Calculated properties

According to OFR2, Zr₂S₂SeTe (#156) ((0001) biaxial strain, ε = +1%) has a mean density of states in a window of roughly ±0.2 eV centred on EF of 0.244 states/eV per atom.